Compound & Space group & System & Method & Remark & ΔE_f [eV/atom] \\
\hline
Ge4MgSr & P6/mmm, hexagonal & - & rSCAN & doubtful: it includes the strain energy of another functional's geometry & -0.2 \\
Al3In2P4Sb & Imm2, orthorhombic & - & MS1 & - & -0.4 \\
Ge12Mg & - & nanosheet & LDA & doubtful: it includes the strain energy of another functional's geometry & 0.6 \\
Co4CuIn3 & P3m1, trigonal & - & SOGGA11 & - & 0.3 \\
Al2CoRh & P4/mmm, tetragonal & P4/mmm order with 67% unlike pairs & r2SCAN & doubtful: it includes the strain energy of another functional's geometry & -0.9 \\
PbMgSSe & R3m & R3m order with 25% unlike pairs & PBEsol & - & -0.9 \\
CuMoSe4 & P1, triclinic & P1 order with 50% unlike pairs & HSE06 & doubtful: it includes the strain energy of another functional's geometry & -0.1 \\
Al2O7Ti2 & C2/c, monoclinic & - & r2SCAN & - & -3.3 \\
CdCl6In2Mg & R3, rhombohedral & - & LDA & - & -1.4 \\
HgPb2S4Sn & Pmm2, orthorhombic & - & SCAN & - & -0.4 \\
S5SeTi3 & P3m1, trigonal & - & r2SCAN+D3(BJ) & - & -1.4 \\
Co8GeSiY2 & Immm, orthorhombic & - & r2SCAN & - & -0.3 \\
Cd2Hg3S4Se & Imm2, orthorhombic & - & MS-PBEl & doubtful: it includes the strain energy of another functional's geometry & -0.3 \\
BaPbZr2O6 & Pmm2 & - & SevenNet-l3i5 (machine-learned potential) & - & -2.8 \\
Fe2PtPdNi4 & Pmm2 & - & rMS-RPBEl & doubtful: it includes the strain energy of another functional's geometry & -0.2 \\
GaGe2LiRu4 & P4/mmm, tetragonal & - & SCAN & doubtful: it includes the strain energy of another functional's geometry & -0.2 \\